We ran r2SCAN+rVV10 on the reaction Si-H + HCl → Si-Cl + H2 of one molecule with one Si-H bond in amorphous SiCN:H dielectric whose H atomic fraction is 39% (represented by Si$_{36}$N$_{22}$C$_{28}$H$_{54}$) (mean over 3 typical bonds) (remark: this method missed its lab check on reaction energies; the glass is a bond-switching model) and found that its ΔE$_{rxn}$ (vs. free molecule + empty glass, by-product removed to the gas phase, negative = favourable) is -0.99 eV.

When the reaction O-H* + Hf(OiPr)4 → O-Hf(OiPr)3* + iPrOH (Hf(OiPr)4 = tetraisopropoxohafnium) at a full inhibitor layer of bis(dimethylamino)dimethylsilane (bound by SiMe2(NMe2)2 + H* → SiC4H12N* + C2H7N; 2.1 per nm²), less one molecule per cell, on amorphous SiO$_2$ surface bearing 4.1 OH groups per nm² (1.45 nm² cell) is calculated with rev-vdW-DF2//r2SCAN+rVV10 (remark: not checked against measurements; one patch of a glass that a learned potential made; the reference layer relaxed to a lower form; the slab has a lower form), the ΔE$_{rxn}$ (separated reactants → adsorbed products) is -1.51 eV.

We ran rev-vdW-DF2//r2SCAN+rVV10 on the reaction NH2* + BuCCH → C6H9* + NH3 (BuCCH = 1-hexyne) on amorphous Si$_3$N$_4$ with 4.3 NH$_2$ and 4.3 NH per 100 Å² of surface (1.16 nm² cell) (remark: not checked against measurements; its edge-sharing tetrahedra may be unusually reactive; one patch of a glass that a learned potential made; the slab has a lower form) and found that its ΔE$_{rxn}$ (separated reactants → adsorbed products) is -0.32 eV, its net reaction energy with reactants and products at infinite separation is 0.00 eV and its ΔE$_{des}$ (gaseous product) is 0.32 eV.

We ran rev-vdW-DF2 on the reaction Mo(C6H6)* + O* → Mo* + cyclo[CH(O)CHCHCHCHCH]* on Mo(321) (remark: this method puts whole depositions too far uphill) and found that its reaction energy for separately adsorbed reactants and products is 1.71 eV.

We ran r2SCAN+rVV10//rev-vdW-DF2 on the elementary step AlH(CH3)2* + RhCl3* → AlH(CH3)2Cl* + RhCl2* on Al/Rh-terminated RhAl(110) (remark: this method puts whole depositions too far uphill; a bond is so stretched that an adsorbate may be little more than its pieces) and found that its reaction energy for separately adsorbed reactants and products is -0.98 eV.

When the reaction AlHF2* → AlF2* + H* on Al/Ir-terminated IrAl(110) is calculated with r2SCAN+rVV10//rev-vdW-DF2 (remark: this method puts whole depositions too far uphill; a bond is so stretched that an adsorbate may be little more than its pieces), the reaction energy for separately adsorbed reactants and products is 0.09 eV.

We ran RPBE//rev-vdW-DF2 on the reaction Nb(N(CH3)2)* → Nb(CH3NCH2)* + H* on Si-terminated NbSi2(10-12) (remark: this method puts whole depositions too far uphill) and found that its reaction energy for separately adsorbed reactants and products is 0.34 eV.

When the reaction Ti(CH3)2Cp2* → Ti(CH2)(CH3)Cp2* + H* on Al-terminated Al3Ti(110) is calculated with rev-vdW-DF2 (remark: this method puts whole depositions too far uphill), the reaction energy for separately adsorbed reactants and products is -0.22 eV.

When B–Cl bond cleavage in adsorbed BCl on Co(0001), leaving B* and Cl* is calculated with r2SCAN+rVV10//rev-vdW-DF2 (remark: not checked against measurements), the reaction energy for separately adsorbed reactants and products is 0.17 eV.

We ran optB88-vdW//rev-vdW-DF2 on CH$_3$C(C)CCH$_3$* + O* -> CH$_3$C(C)CCH$_2$* + OH* on Ru (0001) (remark: not checked against measurements) and found that its reaction energy for separately adsorbed reactants and products is 0.43 eV.

When the reaction O-H* + GaEt3 → O-GaEt2* + C2H6 (first ligand exchange) on hydroxylated monoclinic HfO2(-111), with 2.3 terminal OH and 2.3 bridging OH per nm² (1.31 nm² cell) is calculated with rev-vdW-DF2//r2SCAN+rVV10 (remark: not checked against measurements; other bonds change too), the net reaction energy including product desorption, from separated reactants to separated products is -2.14 eV and the E(adsorbed products) − E(separated reactants), before desorption is -1.50 eV.

When the reaction CH3CH2C* → CH3CHC* + H* on Co/Si-terminated CoSi(100) is calculated with rev-vdW-DF2 (remark: not checked against measurements), the reaction energy for separately adsorbed reactants and products is 0.36 eV.